Calculated properties

HSE06 run on (100)-oriented NbVO₅ surface [P4/nmm, #129], 16.9 Å film finished: calculated Eg^dir = 3.158 eV
HSEsol run on Zr₄RhCu₃ [R3̄m, #166], Au_{Rh} center, 1 in 4 finished: density of states within about 0.4 eV of the Fermi energy = 0.682 states/eV per atom
HSE06 run on Y2C [Fd-3m], (001) surface, 5.1 Å film (remark: doubtful) finished: calculated band gap = 0.22 eV; vs experiment: bulk Y2C (R-3m): band gap = 0 eV (metallic, no gap)
N12 run on AgSnBi [R-3m], (11-20) surface, 9.0 Å film finished: density of states within about 0.2 eV of the Fermi energy = 0.467 states/eV per atom
r²SCAN+SOC run on (100)-oriented ordered PtGe₀.₅Sn₀.₅ surface [Pmmn, #59], 4.0 Å film (remark: doubtful: it includes the strain energy of another functional's geometry) finished: surface energy σ = 0.85 J/m²
HSE06 run on ordered Cd₀.₈Zn₀.₂S₀.₂Te₀.₈ [Cm, #8], Br_{Te} center (site 2 of 4), 1 in 12 finished: calculated widest band gap in the vicinity of the Fermi level = 0.818 eV, calculated gap between the highest occupied and lowest unoccupied levels = 0.000 eV
TM run on LaCuO3 [R-3c], Sn substituting for Cu, 1 in 8 finished: density of states within about 0.4 eV of the Fermi energy = 0.275 states/eV per atom
HSE06 run on (112̄0)-oriented LiAgC₂ surface [P6̄m2, #187], 7.5 Å film finished: surface energy σ = 0.24 J/m²